DFT results

ensemble Monte Carlo (on r2SCAN's valleys corrected by HSE06) run on tetragonal GeS₂ (space group No. 122), bands: hse06, direction: fastest, kelvin: 300, field: 100, length: 50 finished: MC-simulated electron mobility μn along the applied field = 33 cm² V⁻¹ s⁻¹
Boltzmann equation in PET-MAD, on a structure that the potential relaxed and DFT didn't run on monoclinic Bi₄Al₃InNa₂Rb₂Sb₁₂ (space group No. 6), temperature: 300 finished: κC/(κP + κC) at 300 K (phonon BTE, ML potential) = 20.93 %, τ_4ph⁻¹/τ_tot⁻¹ for heat-carrying phonons at T = 300 K (machine-learned potential, Boltzmann equation) = 20.9 %, κ-weighted median phonon MFP (MLIP, BTE, 300 K) = 6.7 nm, κL along a at 300 K (MLIP, BTE) = 0.24 W/(m K), b-axis lattice thermal conductivity at 300 K (machine-learned interatomic potential, phonon BTE) = 0.92 W/(m K), κL along c at 300 K (MLIP-BTE) = 0.24 W/(m K)
r2SCAN+rVV10 run on orthorhombic tungsten technetium hydride (WTc₂H) (space group No. 71), (012)-oriented surface finished: surface energy = 2.99 J m-2
DFT (r2SCAN) run on rhombohedral K₇CaScC₆N₁₂ (space group No. 160) finished: V/N = 16.2 Å^3/atom
DFT-PBEsol run on PaSn4 (space group I4/m) finished: shear modulus of elasticity = 35 GPa, E = 92 GPa
hybrid DFT (HSE06) run on triclinic SnCdGeAsP (space group No. 1) finished: calculated direct band gap = 0.88 eV, density ρ = 5.65 g/cm^3, energy relative to competing phases = 102 meV atom⁻¹
r2SCAN+U run on cubic magnesium nickel oxide (Mg₃NiO₄) (space group No. 221), temperature: 300, grain: 20 finished: four-phonon scattering fraction for heat-carrying modes at 300 K from the Boltzmann transport equation with r2SCAN+U = 6.0 %, MFP above which phonons contribute half of κL at 300 K from the Boltzmann transport equation with r²SCAN+U = 203.8 nm
HSE06, on the structure from r2SCAN+U, of the electrons alone, at long wavelengths run on monoclinic copper molybdenum oxide (CuMo₂O₇) (space group No. 13) finished: refractive index anisotropy (Δn) = 0.135, RI = 1.900
rev-vdW-DF2 run on tetragonal NH₄Cl (space group No. 129) finished: density ρ = 1.53 g/cm^3, energy relative to competing phases = -80 meV atom⁻¹; vs measured: NH4Cl (sal-ammoniac, Pm-3m): density 1.519 g/cm³
anisotropic Eliashberg theory in r2SCAN run on tetragonal ScNb₄C₄H (space group No. 87), spin-orbit: if heavy finished: anisotropic Migdal–Eliashberg critical temperature Tc (r²SCAN, SOC-corrected where applicable) = 13.7 K
hybrid DFT (HSE06) run on orthorhombic Ba₂GeS₄ (space group No. 62) finished: calculated direct band gap = 3.38 eV
DFT (r2SCAN) run on cubic Nb₇Bi intermetallic (space group No. 200) finished: formation energy from the elements = -0.03 eV/atom
r2SCAN+rVV10 run on monoclinic sodium thallium gallium telluride (NaTlGa₂Te₃) (space group No. 12), temperature: 300 finished: r2SCAN Boltzmann-transport lattice thermal conductivity κl along the best-conducting direction at 300 K = 0.79 W/(m K), isotope-pure κph at T = 300 K, averaged over directions (BTE, r2SCAN) = 0.65 W/(m K), 4-phonon to total scattering rate ratio for heat-carrying modes (phonon BTE, r2SCAN, 300 K) = 17.5 %, Λ at κ_cum/κL = 0.5 (r2SCAN phonon BTE, 300 K) = 9.2 nm, lattice contribution to the thermal conductivity along a at 300 K (Boltzmann transport, r2SCAN functional) = 0.69 W/(m K), component of the lattice thermal conductivity tensor along b at 300 K (DFT-r2SCAN, BTE) = 0.59 W/(m K)
Boltzmann equation in r2SCAN+U run on rhombohedral lithium molybdenum oxide (LiMoO₂) (space group No. 166), temperature: 300 finished: mean fractional phonon linewidth ⟨Γ/ω⟩ at T = 300 K from r²SCAN+U = 3.6 %, relative contribution of phonon coherences to the lattice thermal conductivity at 300 K (BTE, r2SCAN+U) = 4.45 %
Boltzmann equation in PET-MAD, on a structure that the potential relaxed and DFT didn't, with Zn's mass set to 27 run on rhombohedral Al₄ZnAs₄Se (space group No. 160), temperature: 300, mass of: Zn, mass: 27.0 finished: average lattice thermal conductivity at 300 K from the Boltzmann transport equation (machine-learned potential, mass of one element changed) = 40.06 W/(m K), largest eigenvalue of the κl tensor at 300 K (Peierls–Boltzmann equation, machine-learned force field, mass of one species rescaled) = 43.31 W/(m K), lattice thermal conductivity along the least conductive direction at 300 K (BTE, machine-learned potential, atomic mass of one element changed) = 33.56 W/(m K), MLIP-BTE phonon thermal conductivity anisotropy factor (highest/lowest direction) at 300 K with one element's atomic mass modified = 1.29, average isotopically pure lattice thermal conductivity at 300 K (BTE, machine-learning potential, atomic mass of one element changed) = 41.00 W/(m K), average phonon linewidth-to-frequency ratio at 300 K from the Boltzmann transport equation using a machine-learned potential with the mass of one element altered = 0.52 %
r2SCAN+U run on monoclinic sodium silver copper oxide (Na₃AgCu₄O₈) (space group No. 12), temperature: 300 finished: r2SCAN+U Boltzmann-transport lattice thermal conductivity κl along the highest-κ direction at 300 K = 23.95 W/(m K), average lattice thermal conductivity of the isotopically pure crystal at 300 K (BTE, r2SCAN+U) = 9.72 W/(m K), four-phonon scattering fraction for heat-carrying modes at 300 K from the Boltzmann transport equation with r2SCAN+U = 13.4 %, MFP above which phonons contribute half of κL at 300 K from the Boltzmann transport equation with r²SCAN+U = 12.3 nm, κL along a at 300 K (BTE, r2SCAN+U) = 2.58 W/(m K), κ_lat,b (300 K, BTE, r²SCAN+U) = 23.95 W/(m K)